Simulation summary

At the r2SCAN+rVV10 level, the etch step (*Ge)(*Si)(*SiH)SiF + HF(g) + H2O(g) → (*Ge)(*SiH)SiF2 + *SiH + H2O(g) (HF breaking the Si-Si back bond, with H2O as the proton's relay; Ge in place of one of the site's Si neighbours) on Si(100)-(2×1), with one H on each dimer atom (1.18 nm² cell) (remark: the saddle covers only a later part of the step) shows a Si-F separation at the saddle point (bond formed in the reaction) of 1.66 Å, an O-H separation at the saddle point (bond formed in the reaction) of 0.99 Å, a Si-H separation at the saddle point (bond formed in the reaction) of 1.99 Å, a fluorine-hydrogen distance in the transition-state geometry, for the bond that breaks of 1.61 Å, an oxygen-hydrogen distance in the transition-state geometry, for the bond that breaks of 1.09 Å and a Si···Si separation in the transition state, a bond that is broken of 3.01 Å.
According to r2SCAN+rVV10, w-AlN:Sc with Sc at 16.7% of cation sites ((0001) film at +3% biaxial strain, one quasi-random Al40Sc8N48 cell, uniform polarization reversal through the layered hexagonal structure) (remark: this method missed its lab check; real films switch at far lower fields) has a homogeneous-switching coercive field from the path's steepest slope, forward of 16.7 MV/cm and an intrinsic coercive field from the maximum slope of the switching path, backward of 16.8 MV/cm.
At the HSE06 on r2SCAN geometries level, a Ga atom (bonded to 4 O; 3.82 Å from the defect) at an O vacancy (charge +2; the missing O was bonded to 3 In; nearest metals In at 2.3 Å, In at 2.6 Å, In at 2.7 Å, Ga at 2.8 Å and Ga at 3.1 Å) in amorphous InGaZnO$_{4}$ quenched at 3 K/ps (remark: such values missed their lab check; a learned potential made the glass; the sign means little, as η is near 1) shows a ⁷¹Ga quadrupole coupling constant (C_Q) of 15.1 MHz.
At the RPBE level, Cu in fcc Al: grain-boundary diffusion, Σ9 (221)[1$\bar{1}$0] symmetric tilt (remark: the same calculation in r2SCAN missed its lab check) shows a [1$\bar{1}$0] diffusion activation energy, migration plus any defect formation of 0.44 eV, a [11$\bar{4}$] diffusion activation energy, migration plus any defect formation of 0.92 eV, an activation energy in the easiest direction minus the bulk value of -0.70 eV and a difference between grain-boundary and bulk activation energies plus segregation energy (lowest-barrier direction) of -0.97 eV.
According to HSE06-D3(BJ)//r2SCAN+rVV10, the reaction Ru(tmm)(CO)3 → Ru(tmm)(CO)2* + CO (Ru(tmm)(CO)3 = tricarbonyl(trimethylenemethane)ruthenium) at a full inhibitor layer of butylphosphonic acid (bound by BuPO3H2 + OH* → PC4H10O3* + H2O; 3.3 per nm²) on amorphous HfO$_{2}$ film surface with an areal OH density of 6.7/nm² (1.19 nm² cell) (remark: not checked against measurements; a higher saddle may lie on the way; an unconfirmed saddle; one patch of a glass that a learned potential made) has an E$_{TS}$ relative to the separated reactants of 2.78 eV, an activation barrier from the adsorbed state of 3.39 eV and a ΔE$_{TS}$, inhibited minus uninhibited surface, each at its best site of 2.07 eV.
According to rev-vdW-DF2 on r2SCAN+rVV10 geometries, single Hf atom on free-standing graphene with a six-atom vacancy (one ring removed) whose 6 edge atoms are each terminated by one H (remark: the same calculation in r2SCAN+rVV10 missed its lab check) has a penetration transition-state energy vs. free atom of -1.41 eV and a transition-state energy of through-layer migration, adatom on the pristine layer as reference of 0.21 eV.
According to ωB97M-V/C-PCM//B3LYP-D4, the aqueous cleavage of the Al-N bond of Al(OH)2(H2O)-NHAl(OH)2(H2O) (a cluster model of AlN) by HF with H3O⁺ (3 further explicit waters, etchant at 1 mol/L, its parts already together, a path on which the metal first binds the new group) (remark: this method missed its lab check; includes the metal's uptake of water; the metal may hold too few waters; forms with a further bridge, which can be much lower, were left out) has a free energy of the pre-reaction complex with respect to the isolated reactants at 25 °C of -94.2 kJ mol⁻¹, a ΔG‡(TS1) vs. separated reactants (Al–F formation + H transfer, 25 °C) of -18.5 kJ mol⁻¹, a G$_{rel}$ of the intermediate after coordination of a new non-water ligand to the metal and before bond cleavage (25 °C, reference: separated reactants) of -120.1 kJ mol⁻¹, a ΔG‡ of the second TS (Al–N scission with H transfer, 25 °C) measured from the separated reactants of -41.7 kJ mol⁻¹ and a ΔG(separated reactants → product complex) at 25 °C of -140.1 kJ mol⁻¹.
According to optB88-vdW//rev-vdW-DF2, Mo(110) with adsorbed SiHBr$_{3}$ (remark: the same calculation in rev-vdW-DF2 missed its lab check; some starts fell apart, so it may be short-lived) has an adsorption energy E$_{ads}$ (negative = bound) of -1.04 eV and a formation energy relative to HBr(g), SiH$_{4}$(g) and H$_{2}$(g) of -3.40 eV.